{"compound": "CaGeN2 (101)", "space_group": "I-42d, No. 122", "system": "outermost layer half a layer of N, subsurface Ca, from the bulk band edges", "method": "DFT-r2SCAN", "electron affinity χ [eV]": 0.17}
{"compound": "CuLa5O7S5Ti2 (101)", "space_group": "Pnma, No. 62", "system": "outermost layer S (out of LaS), subsurface La (out of LaS) and OS, from the bulk band edges", "method": "DFT-HSE06", "electron affinity χ [eV]": 3.04}
{"compound": "Cd2Mg2Se3Te (001)", "space_group": "C2, No. 5", "system": "outermost layer half a layer of Cd, subsurface Se, from the bulk band edges", "method": "DFT-HSE06", "electron affinity χ [eV]": 4.28}
{"compound": "AlCr5Se8 (311)", "space_group": "F-43m, No. 216", "system": "outermost layer Se (out of 3 Se), subsurface Se, Al, 2 Cr (out of 3 Cr) and Cr, from the bulk band edges", "method": "DFT-HSE06", "electron affinity χ [eV]": 4.62}
{"compound": "BiCaO6SrY (001)", "space_group": "P-1, No. 2", "system": "outermost layer SrCaO2, subsurface O, from the bulk band edges", "method": "DFT-HSE06", "electron affinity χ [eV]": 1.96}
{"compound": "magnesium metaborate (110)", "space_group": "C2/c, No. 15", "system": "outermost layer O, subsurface B, from the bulk band edges", "method": "DFT-r2SCAN", "electron affinity χ [eV]": 0.17}
{"compound": "AlB2GaO6 (10-11)", "space_group": "R-3, No. 148", "system": "outermost layer half a layer of Ga, subsurface O, from the bulk band edges", "method": "DFT-HSE06", "electron affinity χ [eV]": 2.98}
{"compound": "Sr2Ti6O13", "space_group": "C2/m", "system": "(001) surface, ending in O over Ti (out of SrTi) and O, from the bulk band edges", "method": "DFT-HSE06", "electron affinity χ [eV]": 1.94}
{"compound": "GeAs2Se4", "space_group": "R-3m", "system": "(10-17) surface, ending in half a plane of GeAs2Se2 over Se, from the bulk band edges", "method": "DFT-HSE06", "electron affinity χ [eV]": 4.25}
{"compound": "ordered Ge0.3125Si0.6875 (112)", "space_group": "Cm, No. 8", "system": "outermost layer Ge3Si5, subsurface Ge2Si6, from the bulk band edges", "method": "DFT-r2SCAN", "electron affinity χ [eV]": 4.19}
{"compound": "ZnNi4O5", "space_group": "C2/m", "system": "(101) surface, ending in ZnNi4O5 over ZnNi4O5, from the bulk band edges", "method": "DFT-HSE06", "electron affinity χ [eV]": 1.74}
{"compound": "α-niobium dioxide (100)", "system": "outermost layer O, subsurface O and Nb, from the bulk band edges", "method": "DFT-r2SCAN", "electron affinity χ [eV]": 3.73}
{"compound": "Ba2HfS4", "space_group": "I4/mmm", "system": "(001) surface, ending in S over Ba, from the bulk band edges", "method": "DFT-HSE06", "electron affinity χ [eV]": 3.30}
{"compound": "ZnBe3Se4", "space_group": "P-43m", "system": "(310) surface, ending in Be (out of Be2Se2) over Se (out of ZnBeSe2), Be2Se (out of Be2Se2), BeSe2 (out of ZnBeSe2) and Be2Se2, from the bulk band edges", "method": "DFT-r2SCAN", "electron affinity χ [eV]": 3.04}
{"compound": "AgBS2 (11-1)", "space_group": "C2/c, No. 15", "system": "outermost layer S, subsurface Ag, from the bulk band edges", "method": "r²SCAN+rVV10", "electron affinity χ [eV]": 4.62}
{"compound": "F6SiV (01-12)", "space_group": "R-3, No. 148", "system": "outermost layer F, subsurface 2 F, from the bulk band edges", "method": "r²SCAN+U", "electron affinity χ [eV]": 1.96}